First-principles data

[MS-PBEl] Mo3Al2 (P4/mbm), at 10 GPa: reflectance at 589 nm = 46.57 %, refractive index at 589 nm = 3.687, absorption index k at 589 nm = 2.374, refractive index at 193 nm = 1.504, absorption index k at 193 nm = 1.831
[GGA-PBEsol] PbZn4Se5 (I4/mmm): reflectance at 589 nm = 41.29 %, refractive index at 589 nm = 4.056, absorption index k at 589 nm = 1.439, refractive index at 193 nm = 1.177, absorption index k at 193 nm = 1.906
[GGA-PBEsol] Fe5CoAl2 (Pbam), on the lattice of Fe5CoGa2: reflectance at 589 nm = 65.61 %, refractive index at 589 nm = 2.591, absorption index k at 589 nm = 4.152, refractive index at 193 nm = 1.526, absorption index k at 193 nm = 1.895
[GGA-PBEsol] Mo2Al3 (I4/mmm), at 6 GPa: reflectance at 589 nm = 56.17 %, refractive index at 589 nm = 3.112, absorption index k at 589 nm = 3.390, refractive index at 193 nm = 2.024, absorption index k at 193 nm = 2.952
[SOGGA] PdPt2AgO6 (Cmmm): reflectance at 589 nm = 39.28 %, refractive index at 589 nm = 3.552, absorption index k at 589 nm = 1.637, refractive index at 193 nm = 1.492, absorption index k at 193 nm = 1.456
[r²SCAN] HfPd4Sn3 (R-3m), in the unit cell of HfPd4Al3: reflectance at 589 nm = 53.76 %, refractive index at 589 nm = 3.788, absorption index k at 589 nm = 3.137, refractive index at 193 nm = 2.114, absorption index k at 193 nm = 1.927
[r2SCAN-L] Li8Hg (I4/mmm): reflectance at 589 nm = 86.84 %, refractive index at 589 nm = 0.406, absorption index k at 589 nm = 3.218, refractive index at 193 nm = 0.592, absorption index k at 193 nm = 0.863
[GGA-PBEsol] Sr2Ir (C2/m): reflectance at 589 nm = 44.06 %, refractive index at 589 nm = 2.820, absorption index k at 589 nm = 2.360, refractive index at 193 nm = 1.015, absorption index k at 193 nm = 1.316, lowest q = 0 optical phonon frequency ν_opt (minus sign if imaginary) = 44.09 cm^-1
[GGA-PBEsol] Ga3AlN2As2 (Pm), in the unit cell of Ga3AlN2P2: reflectance at 589 nm = 31.25 %, refractive index at 589 nm = 3.493, absorption index k at 589 nm = 0.371, refractive index at 193 nm = 1.787, absorption index k at 193 nm = 2.526
[TASK] NiPt (Amm2), ε_[001] = +1%, uniaxial: reflectance at 589 nm = 69.10 %, refractive index at 589 nm = 2.491, absorption index k at 589 nm = 4.479, refractive index at 193 nm = 1.245, absorption index k at 193 nm = 1.658
[r²SCAN] RuNi2Cu5 (C2/m): reflectance at 589 nm = 64.22 %, refractive index at 589 nm = 2.571, absorption index k at 589 nm = 3.999, refractive index at 193 nm = 1.287, absorption index k at 193 nm = 1.938
[GGA-PBEsol] CdGa2HfO6 (P-6m2): reflectance at 589 nm = 14.32 %, refractive index at 589 nm = 2.167, absorption index k at 589 nm = 0.297, refractive index at 193 nm = 2.295, absorption index k at 193 nm = 1.000
[GGA-PBEsol] Re3Fe3Ga2 (Pmmm), in the unit cell of Mn3Fe3Ga2: reflectance at 589 nm = 66.44 %, refractive index at 589 nm = 3.319, absorption index k at 589 nm = 4.573, refractive index at 193 nm = 1.696, absorption index k at 193 nm = 2.228
[GGA-PBEsol] Pt2Cu3Au3 (P2/m), P2/m chemical order, 67% hetero-pairs: reflectance at 589 nm = 67.50 %, refractive index at 589 nm = 1.732, absorption index k at 589 nm = 3.723, absorption index k at 193 nm = 1.559
[r²SCAN] B11 TiAu, (110) biaxial strain, ε = -3%: reflectance at 589 nm = 54.17 %, refractive index at 589 nm = 3.650, absorption index k at 589 nm = 3.199, refractive index at 193 nm = 1.526, absorption index k at 193 nm = 2.515
[SOGGA] Ta4FeP (P4/mcc): reflectance at 589 nm = 55.74 %, refractive index at 589 nm = 4.427, absorption index k at 589 nm = 3.249, refractive index at 193 nm = 2.029, absorption index k at 193 nm = 2.594
[GGA-PBEsol] CoNi7 (Fm-3m): reflectance at 589 nm = 69.09 %, refractive index at 589 nm = 2.427, refractive index at 193 nm = 1.013, absorption index k at 193 nm = 2.136
[GGA-PBEsol] B19 MoIr (Pmma): reflectance at 589 nm = 58.28 %, refractive index at 193 nm = 1.095
[r²SCAN] WNi3 (P63/mmc): reflectance at 589 nm = 64.35 %, absorption index k at 589 nm = 4.463, refractive index at 193 nm = 1.136, absorption index k at 193 nm = 2.269
[BEEF-vdW] ThCuSbO (P4/nmm): reflectance at 589 nm = 49.80 %, refractive index at 589 nm = 4.280, absorption index k at 589 nm = 2.494, refractive index at 193 nm = 1.845, absorption index k at 193 nm = 1.962
[r²SCAN] PrMo2Si2C (P4/mmm), (001) biaxial strain, ε = -1.5%: reflectance at 589 nm = 51.94 %, refractive index at 589 nm = 3.171, absorption index k at 589 nm = 2.999, refractive index at 193 nm = 1.898, absorption index k at 193 nm = 2.369
[TASK] CaIrO3-type MgSiO3, at a pressure of 4.5 GPa: reflectance at 589 nm = 6.091 %, refractive index at 589 nm = 1.655, absorption index k at 589 nm = 0.000, refractive index at 193 nm = 1.756, absorption index k at 193 nm = 0.000 [experiment: MgSiO3 (enstatite (orthorhombic)) at ambient pressure: refractive index 1.65 (at 589 nm, single value)]
[MS-PBEl] MnIn12 (Im-3): reflectance at 589 nm = 85.84 %, refractive index at 589 nm = 1.471, absorption index k at 589 nm = 5.954, refractive index at 193 nm = 0.198, absorption index k at 193 nm = 1.840
[GGA-PBEsol] Zr2WSi2 (P4/mbm), +2.4% biaxial strain in the (001) plane, other dimensions held: reflectance at 589 nm = 49.05 %, refractive index at 589 nm = 3.531, absorption index k at 589 nm = 2.682, refractive index at 193 nm = 2.153, absorption index k at 193 nm = 2.594
[r²SCAN] Zr4FeCo (I422): reflectance at 589 nm = 60.85 %, refractive index at 589 nm = 3.272, absorption index k at 589 nm = 3.896, refractive index at 193 nm = 1.055, absorption index k at 193 nm = 2.342
[mBEEF] CdOsBr6 (R-3): reflectance at 589 nm = 17.22 %, refractive index at 589 nm = 2.319, absorption index k at 589 nm = 0.436, refractive index at 193 nm = 1.437, absorption index k at 193 nm = 0.916
[OFR2] Y4LuP5 (I4/m): reflectance at 589 nm = 36.92 %, refractive index at 589 nm = 3.224, absorption index k at 589 nm = 1.613, refractive index at 193 nm = 1.937, absorption index k at 193 nm = 2.224
[r²SCAN] Ni4Cu2InGa (I4/mmm): reflectance at 589 nm = 57.62 %, refractive index at 589 nm = 2.242, absorption index k at 589 nm = 3.263, refractive index at 193 nm = 1.420, absorption index k at 193 nm = 1.940
[HSE] Tl2GeClBr3 (Immm): reflectance at 589 nm = 24.88 %, refractive index at 589 nm = 2.950, absorption index k at 193 nm = 1.683
[GGA-PBEsol] ZnIn2SnSb4 (Amm2): reflectance at 589 nm = 41.05 %, refractive index at 589 nm = 4.076, absorption index k at 589 nm = 1.375, refractive index at 193 nm = 0.738, absorption index k at 193 nm = 2.043
[r2SCAN-L] CoNi3Ge2 (P4mm): reflectance at 589 nm = 58.27 %, refractive index at 589 nm = 3.203, absorption index k at 589 nm = 3.611, refractive index at 193 nm = 1.345, absorption index k at 193 nm = 1.952
[SOGGA11-X] KNaLiCu3P2 (R3m) (remark: doubtful): reflectance at 589 nm = 23.67 %, absorption index k at 589 nm = 0.000